DFT results

We ran rev-vdW-DF2 on the ruthenium (10-15) surface with adsorbed CO (1.35 nm² cell) (remark: a forced packing, past saturation) and found that its mean adsorption energy per adsorbate (negative if bound) (17.7 per nm²) is -1.25 eV.